Within r2SCAN, a neutral Fe-on-Si antisite (site 2 of 4) in La2RuFeSi4 (Amm2) (32-atom cell, from the pure elements) (remark: doubtful: it includes the strain energy of another functional's geometry) is found to have a formation enthalpy of 2.01 eV.

Within rev-vdW-DF2, a neutral vacancy on the tin sublattice (V_Sn) (next to 6 S) in trigonal HfSnS₂Te₂ (#156) (36-atom supercell, elemental reference states) (remark: doubtful: it includes the strain energy of another functional's geometry) is found to have a formation enthalpy of 5.45 eV.

Within LDA, neutral antisite tellurium on the tin sublattice (Te_Sn) in tetragonal CdSn₂Te₃ (cadmium tin telluride) (#139) (30-atom supercell, elemental reference states) (remark: doubtful: it includes the strain energy of another functional's geometry) is found to have a formation enthalpy of 0.90 eV.

Within PBEsol, a neutral S vacancy in YAlO2S (P4mm) (40-atom cell, from the pure elements) is found to have a formation enthalpy of 4.55 eV.

A neutral Rb interstitial in Rb2LiTiCl6 (P-3m1) (30-atom cell, from the pure elements) was studied in r2SCAN+D3(BJ) (remark: doubtful: it includes the strain energy of another functional's geometry), where its formation enthalpy equals -0.54 eV.

Within BEEF-vdW, neutral antisite zinc on the titanium sublattice (Zn_Ti) (site 1 of 2) in tetragonal Ti₄Pd₅Zn intermetallic (#123) (40-atom supercell, elemental reference states) (remark: doubtful: it includes the strain energy of another functional's geometry) is found to have a formation enthalpy of -0.21 eV.

Within PET-OMat-S (machine-learned potential), a neutral native vanadium interstitial in monoclinic PtV₂Se₆ (platinum vanadium selenide) (#12) (27-atom supercell, elemental reference states) (remark: doubtful: it includes the strain energy of another functional's geometry) is found to have a formation enthalpy of -0.39 eV.

Within PET-OMat-S (machine-learned potential), neutral antisite sulfur on the platinum sublattice (S_Pt) (6-fold site) in trigonal Pt₂AgS₃ (platinum silver sulfide) (#164) (36-atom supercell, elemental reference states) is found to have a formation enthalpy of 1.94 eV.

A neutral N interstitial in CoPtNi2 (I-4m2) (32-atom cell, from the pure elements) was studied in r2SCAN (remark: doubtful), where its formation enthalpy equals 1.29 eV.

Within HSE06, a neutral Hf-on-Zr antisite in Hf3Zr3PdSb2 (P31m) (27-atom cell, from the pure elements) (remark: doubtful: it includes the strain energy of another functional's geometry) is found to have a formation enthalpy of 0.33 eV.

Within r2SCAN, a neutral vacancy on the palladium sublattice (V_Pd) in trigonal BaSrPd₂Zn₂ intermetallic (#164) (24-atom supercell, elemental reference states) is found to have a formation enthalpy of 1.56 eV.

Within r2SCAN+rVV10, a neutral vacancy on the phosphorus sublattice (V_P) in tetragonal NiSiP₂ (#115) (32-atom supercell, elemental reference states) is found to have a formation enthalpy of 3.07 eV.

A neutral O interstitial in YIn7 (Fm-3m) (32-atom cell, Y-rich) was studied in MACE-MPA-0 (machine-learned potential), where its formation enthalpy equals -2.93 eV.

Within SevenNet-l3i5+D3(BJ) (machine-learned potential), neutral antisite gallium on the bismuth sublattice (Ga_Bi) in orthorhombic Ga₂BiSbO₈ (#65) (48-atom supercell, elemental reference states) is found to have a formation enthalpy of 0.15 eV.

Within OFR2, a neutral vacancy on the palladium sublattice (V_Pd) in cubic MgRhPdGa intermetallic (#216) (32-atom supercell, elemental reference states) is found to have a formation enthalpy of 1.26 eV.

Neutral antisite sulfur on the aluminum sublattice (S_Al) in rhombohedral AlSnS₂ (aluminum tin sulfide) (#166) (28-atom supercell, elemental reference states) was studied in PBEsol, where its formation enthalpy equals 3.77 eV.